Compound & System & Method & Remark & Result \\
\hline
F-modified Ge(100) (4.7 F atoms/nm² added to the clean p(2×2) buckled-dimer surface) & recoil ejection of F from the surface, outermost F atom with 1 F-Ge bond to the surface, 5.18 eV recoil along the outward surface normal, 1.28 nm² cell, 0 K, single trajectory & r2SCAN molecular dynamics & - & fluorine height increase Δh at 7.81 fs 0.53 Å; fluorine height increase Δh at 17.49 fs 1.06 Å; fluorine height increase Δh at 30.19 fs 1.58 Å; fluorine height increase Δh at 43.3 fs 2.00 Å; fluorine height increase Δh at 61.89 fs 2.51 Å \\
initially adsorbate-free Mo(100) slab with F added at an areal density of 1.3 nm⁻² & recoil ejection of F from the surface, PKA: outermost F with 2 F–Mo bonds to the surface, E_PKA = 5.767 eV, direction: outward normal, cell: 0.79 nm², temperature: 0 K, one trajectory & r2SCAN molecular dynamics & the fragment may still share charge with the slab where its flight was stopped & fluorine height increase Δh at 7.25 fs 0.54 Å; fluorine height increase Δh at 15.54 fs 1.07 Å; fluorine height increase Δh at 23.63 fs 1.51 Å; fluorine height increase Δh at 35.03 fs 2.04 Å; fluorine height increase Δh at 48.22 fs 2.58 Å \\
fluorinated (-111)-oriented surface of monoclinic-phase HfO2 with fluorine at 18.3 atoms per square nanometre & recoil ejection of F from the surface, 25° off-normal (outward) kick at a random open azimuth to the topmost F with 1 F-Hf bond to the surface, 8.179 eV, one trajectory, 1.31 nm² cell, 0 K & r2SCAN molecular dynamics & - & fluorine height increase Δh at 7.25 fs 0.56 Å; fluorine height increase Δh at 14.62 fs 1.04 Å; fluorine height increase Δh at 23.4 fs 1.51 Å; fluorine height increase Δh at 35.52 fs 2.06 Å; fluorine height increase Δh at 47.24 fs 2.53 Å \\